Crystal & Symmetry & System & Theory & Remark & top zone-centre optical mode [cm-1] \\
\hline
FrCdCl3 & P63/mmc & - & PBEsol & without LO-TO splitting & 246 \\
HfRuIrSi2 & I-4m2 & - & r2SCAN & without LO-TO splitting & 557 \\
CuPSe & Pmn21 & - & MACE-MPA-0 (machine-learned potential) & without LO-TO splitting & 302 \\
RaPbSeO6 & P312 & - & PBEsol & without LO-TO splitting & 640 \\
Hg3Zn3Se5Te & P3m1 & - & r2SCAN & without LO-TO splitting & 227 \\
CrSbF6 & R-3 & shear strain of +3% between the [1-100] and [0001] directions & r2SCAN & doubtful: it relaxed to a cell whose proportions differ from the given one's by over 8%; without LO-TO splitting & 565 \\
Ga4TeS3 & P3m1 & biaxial ε∥ = -1.5%, (0001) plane & rVV10 & without LO-TO splitting & 326 \\
PdAl2 & Fm-3m & - & LDA & without LO-TO splitting & 288 \\
Ba2SrMn2O8 & R-3m & (0001) biaxial strain, ε∥ = +1.5%, ε⊥ = 0 & HSE06 & without LO-TO splitting & 888 \\
Cd2HgMgS4 & Pmm2 & - & MACE-MPA-0 (machine-learned potential) & without LO-TO splitting & 310 \\
TiPdAu2 & Pmmn & - & EAM (force field) & without LO-TO splitting & 209 \\
VPd3 & Pm-3m & - & SevenNet-0 (machine-learned potential) & not the ground state; without LO-TO splitting & 178 \\